Calculated properties

Crystal & System & Functional & Remark & Effective electron correlation energy (U) [eV] \\
\hline
single O$_{2}$ molecule in an interstitial position in amorphous InGaZnO$_{4}$ cooled from the melt at 270 K/ps & at the edge of a void, where it stays an S = 1 O$_{2}$ molecule at net charge 0, one O with no metal neighbor and the other attached to In at 2.59 Å & DD-PBE0 & a learned potential made the glass; not checked against measurements, and a related check on crystals missed; one site in one model & 0.99 \\